DFT results

| Compound | Symmetry | Case | Method | Remark | ω_max(Γ) [1/cm] |
|---|---|---|---|---|---|
| cadmium diarsenide | No. 98 | -4.5% biaxial strain in the (110) plane, other dimensions held | HSE06 hybrid DFT | without LO-TO splitting | 281 |
| PbTl2Se2O8 | R-3m | - | SevenNet-l3i5 (machine-learned potential) | without LO-TO splitting | 814 |